Calculated properties

When an N atom (in C4H14N3Ti; bonded to 2 H and Ti; donating an H bond to N) of the adsorbed product of the step N-Ti(NMe2)3* + NH3 → N-Ti(NH2)(NMe2)2* + HNMe2 (earlier: Ti(NMe2)4 binds at N-H and loses NMe2 as HNMe2) on Si$_{3}$N$_{4}$(0001) (β phase, NH$_{2}$: 6.0 nm⁻², NH: 6.0 nm⁻²) (adsorbate coverage of 0.67 per nm²) is calculated with r2SCAN ΔSCF on r2SCAN+rVV10 geometries (remark: not checked against measurements; the product may have lower forms), the core-level N 1s binding-energy shift (relative to N bonded to 3 H in gaseous NH3) is -3.90 eV, the initial-state part of the N 1s shift (relative to N bonded to 3 H in gaseous NH3) is -0.97 eV and the final-state (screening) part of the N 1s shift (relative to N bonded to 3 H in gaseous NH3) is -2.93 eV.
When a dangling bond on a Si atom back-bonded to three O atoms near the interface between nitrided SiO$_{2}$ and Si(110) (6.1 Å into the a-SiO$_{2}$ from interface 1) is calculated with TASK (remark: one site in one model; the same calculation in HSE06 missed its lab check), the effective correlation energy U (charge 0) is 2.01 eV.
We ran RPBE ΔSCF on r2SCAN+rVV10 geometries on a Si atom (in SiH; bonded to H, and to 4 W of the surface) of reacted SiH2I2 (split into SiH2 (on W) and 2 × I (on W)) on clean W(110) (adsorbate coverage of 0.88 per nm²) (remark: its lab check passed, but had no case like this; other products may be lower) and found that its core-level Si 2p3/2 binding energy (from the Fermi level, calibrated to one measured line) is 99.48 eV.
When CaF$_{2}$ [Fm$\bar{3}$m, cubic] (C1 fluorite lattice, fully relaxed shear along [110] on the (001) plane) is calculated with DFT (r2SCAN) (remark: past the first instability in r2SCAN), the shortest Ca-F distance (among the unstrained crystal's neighbours, at the highest stress) is 2.22 Å, the longest Ca-F distance (among the unstrained crystal's neighbours, at the highest stress) is 2.69 Å, the shortest F-F distance (among the unstrained crystal's neighbours, at the highest stress) is 2.66 Å and the longest F-F distance (among the unstrained crystal's neighbours, at the highest stress) is 2.99 Å.
We ran r2SCAN ΔSCF on boron on the magnesium site in MgO (charge -1, atom: B with 1 O at 1.36 Å, part of the defect) (remark: such values missed their lab check, which had only other elements) and found that its core-level B 1s binding-energy shift (relative to B on Mg's site at charge +1) is -4.14 eV, its initial-state part of the B 1s shift (relative to B on Mg's site at charge +1) is -3.56 eV and its final-state (screening) part of the B 1s shift (relative to B on Mg's site at charge +1) is -0.58 eV.
When an In atom (bonded to 5 O; 3.57 Å from the defect) at an O vacancy holding one H (charge -1; as H on metal; the missing O was bonded to 3 In; nearest metals In at 2.1 Å, In at 2.1 Å, In at 2.3 Å, In at 3.5 Å and Zn at 3.5 Å) in amorphous InZnO_x (In/Zn = 1/5) is calculated with DFT (r2SCAN) (remark: not checked against measurements; a learned potential made the glass; it may ionize in a larger cell; metals trap two of the electrons, and in HSE06 such forms are almost never as stable as charge +1; without the cell's charged background, about 0.2 eV higher per unit of positive charge; with the core hole its sign may differ), the initial-state In 1s binding-energy shift (relative to its element's mean in the defect-free film) is -0.14 eV and the initial-state In 1s binding-energy shift (relative to the same atom without the defect) is 0.06 eV.
When the gas-phase reaction Si(nBu)(NMe2)3 → SiH(NMe2)3 + C4H8 (C4H8: 1-butene) is calculated with r2SCAN-D4//PBE0-D3(BJ) (remark: not checked against measurements), the activation enthalpy at 298 K (one step) is 320.1 kJ/mol.
When the reaction Si-N + HF → Si-F + H-N of one molecule with one Si-N bond in amorphous SiBCN (hydrogen content 8 at.%, cell composition Si$_{28}$B$_{24}$N$_{54}$C$_{8}$H$_{10}$) (at one 1.83 Å bond picked for a low product, with the attacked Si bonded to 3 N and 1 C, and the leaving N to 1 B and 2 Si at angles of 97° and 127° to the bond, with the molecule beside it, before it reacts) is calculated with r2SCAN+rVV10 (remark: the glass is a bond-switching model), the Bader charge of the attacked Si is 3.00 e, the Bader charge of the leaving N is -2.27 e, the Bader charge of the molecule's F is -0.79 e and the Bader charge of the transferred H is 0.72 e.
When the Ne–Ca pair (neutral atoms, isolated) (most stable electronic state found within the spin-unrestricted approach) is calculated with scalar-relativistic r2SCAN, the expectation value of S² (0.9 Å apart) is 0.00, the expectation value of S² (1 Å apart) is 0.00, the expectation value of S² (1.1 Å apart) is 0.00, the expectation value of S² (1.2 Å apart) is 0.00, the expectation value of S² (1.3 Å apart) is 0.00 and the expectation value of S² (1.4 Å apart) is 0.00.
We ran DFT (r2SCAN) on a random fcc Ag$_{0.917}$Zn$_{0.083}$ solid solution and found that its mean Bader charge of Ag is -0.03 e and its mean Bader charge of Zn is 0.30 e.
We ran PBE0-D3(BJ)/SMD//B3LYP-D4 with no outer waters on the reaction [Ru(H$_{2}$O)$_{6}$]³⁺ + C$_{5}$HF$_{6}$O$_{2}$⁻ ⇌ [Ru(C$_{5}$HF$_{6}$O$_{2}$)(H$_{2}$O)$_{4}$]²⁺ + 2 H$_{2}$O in aqueous solution (ligand, in any protonation state: hexafluoroacetylacetonate) (remark: the same calculation in ωB97M-V/SMD missed its lab check; the method's mean absolute error on like measurements is 8.8 log units) and found that its log10 of the binding constant at 25 °C is 16.4.
When the Rh(CH$_{2}$CHCH$_{2}$)/Rh(211) adsorption system is calculated with r2SCAN+rVV10//rev-vdW-DF2 (remark: the same calculation in rev-vdW-DF2 missed its lab check; the slab's lower magnetic state isn't used), the formation energy (against Rh(s), CH4(g) and H2(g)) is 1.86 eV.
When an O atom (bonded to 2 In and 1 Zn; 3.61 Å from the defect) at an O vacancy holding two H (charge 0; as two H on metals; the missing O was bonded to 2 In and 1 Ga; nearest metals Ga at 1.8 Å, In at 2.3 Å, Zn at 2.8 Å, In at 2.9 Å and Zn at 3.5 Å) in a-InGaZnO$_{4}$ (cooling rate 270 K/ps) is calculated with LAK on r2SCAN geometries (remark: such values missed their lab check; a learned potential made the glass; includes a lasting rearrangement of the glass), the quadrupole coupling C_Q of ¹⁷O is 3.95 MHz.
We ran r2SCAN on PBEsol geometries on Mo-site Ta impurity at the mixed dislocation (b = 1/2⟨111⟩, character angle 71°) in Mo [Im$\bar{3}$m, cubic] (dislocation with b = 1/2⟨111⟩ lying along ⟨111⟩ in the (110) slip plane, defect–image distance 8.1 Å along the line) (remark: this method missed its lab check in other metals) and found that its binding energy to the dislocation (positive if they attract) is 0.18 eV.
When the reaction H* + H* → H2(g) (recombinative desorption) at two bonded surface atoms (Ga-H and N-H) on otherwise clean GaN(10-10), with one Al atom in the nearest like top site that isn't bonded to the site (periodic surface cell, 1.32 nm²) is calculated with transition-state theory on HSE06-D3(BJ)//r2SCAN+rVV10 (remark: r2SCAN+rVV10 missed its lab check on barriers), the log10 of the rate constant of crossing the barrier in s⁻¹ (700 °C) is 0.9, the log10 of the rate constant of crossing the barrier in s⁻¹ (900 °C) is 3.1 and the log10 of the rate constant of crossing the barrier in s⁻¹ (1100 °C) is 4.6.
We ran B2GP-PLYP-D3(BJ)//ωB97X-D3(BJ) on the gas-phase electron–SiCl(OSiH$_{3}$) collision process yielding the Si(OSiH$_{3}$)⁺ fragment ion, a neutral Cl atom and 2 free electrons (remark: not checked against measurements) and found that its thermochemical threshold energy at 0 K is 10.78 eV.
We ran RPBE//rev-vdW-DF2 on the surface reaction cyclo[C(CH)CH(O)CHCCCH](a) → CHCCHCCCHCHO(a) on the Ru(10$\bar{1}$1) facet and found that its activation barrier from the adsorbed reactant is 0.98 eV.
We ran DFT (r2SCAN) on a pair made of interstitial hydrogen and interstitial oxygen in monoclinic ZrO$_{2}$ (most stable geometry for each charge state) (remark: the pair may not be bound; not checked against measurements) and found that its transition level above valence band (-1/-3) is 3.80 eV, its pressure coefficient of the transition level's height above the valence band (-1/-3) is 18 meV/GPa and its pressure coefficient of the transition level's depth below the conduction band (-1/-3) is -17 meV/GPa.
When the reaction Si-H* + butanal → Si-(butanal·H)* on Si(100)-(2×1) with H-Si-Si-H surface dimers (one H per dimer atom) (10 Pa gas pressure, 1.18 nm² cell) is calculated with transition-state theory on r2SCAN+rVV10 (remark: this method missed its lab check on sticking probabilities), the Arrhenius activation energy of the reaction from the adsorbed state (250 °C) is 1.08 eV, the log10 of the prefactor of the reaction from the adsorbed state in s⁻¹ (250 °C) is 11.6, the log10 of the rate constant of the reaction from the adsorbed state in s⁻¹ (250 °C) is 1.2, the log10 of the reverse rate constant in s⁻¹ (250 °C) is -10.5 and the log10 of the reaction probability per collision (250 °C) is -12.8.
When the gas-phase fragmentation of BH(NH$_{3}$)⁺ to H⁺ and neutral B(NH$_{3}$) is calculated with ωB97M-V//ωB97X-D3(BJ) (remark: not checked against measurements), the dissociation energy at 0 K is 10.88 eV.
When one Ta atom replacing one Si atom 4.4 Å under the Si-terminated (112) face of WSi$_{2}$ in its tetragonal form is calculated with BEEF-vdW on rescaled rev-vdW-DF2 geometries (remark: the same calculation in rev-vdW-DF2 missed its lab check on pure metals), the substitution energy (Ta taken from solid Ta, Si returned to solid Si) is 1.57 eV.
When the gas-phase reaction GeMe(NH2)3 → Ge(NH2)3 + Me is calculated with ωB97M(2)//PBE0-D3(BJ), the bond dissociation enthalpy at 298 K is 333.2 kJ/mol.
We ran DD-PBE0 on a substitutional nitrogen impurity (N_O) in amorphous In-Ga-Zn-O of composition In:Ga:Zn = 2:3:1 (in place of an O atom that had two Ga neighbors at 1.84 and 1.87 Å and one In neighbor at 2.07 Å) (remark: a learned potential made the glass; not checked against measurements, and a related check on crystals missed; a single hole may be bound too weakly; one site in one model) and found that its effective correlation energy U is 0.65 eV.
When an aluminum vacancy in AlN (charge 0, spin 3/2, about C3v symmetry, nucleus: Al with 4 N at 1.87 to 1.89 Å, 1.88 Å from the atom with the most spin, mean of 3 alike) is calculated with DD-PBE0 on HSE06 geometries (remark: the isotropic part lacks core polarization), the isotropic ²⁷Al hyperfine coupling a is -7.26 MHz and the axial ²⁷Al hyperfine coupling b (A∥ = a + 2b) is 0.44 MHz.